DFT results

## Ag2Ge5Mg4Pt4 (space group I-4), wavelength: 633, thickness: 10
PBEsol, from the optical spectrum results
plasma energy of the free electrons: 4.49 eV

## K2Nb2O5 (space group P4/mmm)
r2SCAN, from the optical spectrum results
plasma energy of the free electrons: 3.96 eV

## PdPtTe3 (space group R-3m)
r2SCAN, from the optical spectrum results
plasma energy of the free electrons: 4.01 eV

## Ba5Ca3Nb9O27 (space group R3), wavelength: 633, thickness: 10
r2SCAN, from the optical spectrum results
plasma energy of the free electrons: 3.69 eV

## SbSnTe (space group P-3m1), wavelength: 300, thickness: 10
PBEsol, from the optical spectrum results
plasma energy of the free electrons: 1.68 eV

## Bi7Na8PdSb2 (space group Pm), wavelength: 633, thickness: 10
r2SCAN, from the optical spectrum results
plasma energy of the free electrons: 5.95 eV

## Au9Sr2 (space group Pmmm), wavelength: 633, thickness: 10
PBEsol, from the optical spectrum results
plasma energy of the free electrons: 4.90 eV

## Li5NaSn2 (space group R3m)
r2SCAN, from the optical spectrum results
plasma energy of the free electrons: 4.43 eV